First-principles data

At the DFT (r2SCAN) level, an In atom (with a share of the trapped electrons; neighbours O at 2.08, 2.16 and 2.22 Å; nearest metal In at 2.86 Å; 2.65 Å from the defect) at interstitial H (charge -1; as a hydroxyl; nearest metals Zn at 2.4 Å, In at 2.6 Å, In at 3.0 Å, Ga at 3.2 Å and Ga at 3.2 Å) in low-density a-InGaZnO4 (ρ = 5.24 g/cm³) (remark: such values missed their lab check, which had only other elements; a learned potential made the glass; metals trap two of the electrons, and in HSE06 such forms are almost never as stable as charge +1; includes a lasting rearrangement of the glass) shows a ¹¹⁵In quadrupolar coupling constant C_Q of -371 MHz and an electric-field-gradient (EFG) asymmetry η of 0.56.